Calculated properties

Cu substituting for Ir at the Σ3 (112)[1-10] symmetric tilt grain boundary in CsCl-type IrAl, substituting for Ir 1.4 Å from the boundary plane, one solute atom per 0.88 nm² by r²SCAN (remark: not checked against measurements) → segregation energy from a substitutional site in bulk IrAl (negative if bound) -0.54 eV